First-principles data

Compound & Symmetry & System & Method & Remark & Result \\
\hline
Ba2IrAl & R3m & - & r²SCAN+rVV10 & - & bulk layer spacing d 8.87 Å; shortest interatomic distance between layers 5.00 Å \\
Ti5MoN6 & C2/m & dilute S dopant & r²SCAN & it replaces N & enthalpy of solution at saturation 2.93 eV; volume change ΔV 11.5 Å³ per solute atom \\
Ba2Mg(BO3)2 & R-3m & F-for-O substitution (F_O) & HSE & - & charge-state transition level (+/-) referenced to the VBM 4.15 eV; charge-state transition level (+/-) under the CBM 2.46 eV \\
CsPrS2 & R-3m & Pr self-interstitial (Pr_i) & r²SCAN+rVV10 with HSE06 band edges & - & zero-phonon line energy E_ZPL for capture of a hole by the defect with charge +2 2.11 eV; relaxation energy for hole capture in charge state +2 0.30 eV; mean phonon energy of the q → q + 1 hole-capture transition with q = +2 28 meV; lower limit on the Huang–Rhys factor for hole capture by a center of charge +2 10.9; classical activation barrier to radiationless hole capture at a centre of charge +2 2.67 eV; PL band maximum ħω_max for radiative capture of a VBM hole in charge state +2 1.80 eV \\
Sr5Al9 & R-3m & (01-12) surface, top layer Al, then Sr & r²SCAN & - & γ_surf 0.88 J m⁻² \\
Mg6GeO8 & Fm-3m & Ge self-interstitial (Ge_i) & HSE & further charges may be stable & charge-state transition level (4+/2+) referenced to the VBM 3.29 eV; charge-state transition level (4+/2+) under the CBM 2.89 eV; charge-state transition level (2+/0) referenced to the VBM 5.24 eV; charge-state transition level (2+/0) under the CBM 0.94 eV \\
Tl3NbSe4 & I-43m & (110) surface, top layer half a layer of Tl, then Se & r²SCAN+rVV10 & - & outward shift δz of outer Tl atoms with respect to mid-slab -0.45 Å \\
CeErS3 & P21/m & (10-1) surface, top layer S (out of CeS), then S, Er, Ce (out of CeS) and ErS2 & r²SCAN & 4f moments left out & sphere-integrated magnetic moment of the topmost cerium atoms 0.84 μ_B \\
SbSiSe3 & R-3 & (0001) surface, top layer 3 Se, then Si & r²SCAN+rVV10 & - & γ_surf 0.14 J m⁻² \\
brownmillerite Sr2ScGaO5 & - & Li-for-Sr substitution (Li_Sr) & r²SCAN with HSE06 band edges & further charges may be stable & charge-state transition level (0/-) referenced to the VBM 0.85 eV; charge-state transition level (0/-) under the CBM 3.65 eV \\
monoclinic zirconium dioxide & P21/c & Ca-Cl pair (Ca_Zr–Cl_O) & r²SCAN & the host may rearrange around Ca_Zr–Cl_O(+2); a lower state of Ca_Zr–Cl_O(+2) may be missing; the host may rearrange around Ca_Zr–Cl_O(+1) & charge-state transition level (2+/+) referenced to the VBM -0.11 eV \\
La2Mg16Ag & R3m & neutral Ag vacancy (V_Ag), Ag-rich & r²SCAN & - & formation energy E_f 1.35 eV \\
X1 phase YSO & - & (100) surface, top layer O, then YO, from the bulk band edges & r²SCAN & - & E_vac − E_CBM 0.77 eV \\
Bi3AsTe6 & R3m & neutral As vacancy (V_As), As-rich & r²SCAN+rVV10 & - & unrelaxed defect formation energy 1.70 eV \\
ordered Cd0.25Zn0.75S & P-43m & N-for-S substitution (N_S), under the most favorable growth conditions for the defect & r²SCAN with HSE06 band edges & further charges may be stable & defect formation energy at the valence band maximum (q = +3) 3.33 eV; defect formation energy at the valence band maximum (q = +2) 3.09 eV; defect formation energy at the valence band maximum (q = +1) 3.19 eV; defect formation energy at the valence band maximum (q = 0) 3.10 eV; defect formation energy at the valence band maximum (q = -1) 3.69 eV \\
ZnV3O8 & P1 & (1-10) surface, top layer O, then O and V & r²SCAN & - & work function Φ 5.77 eV \\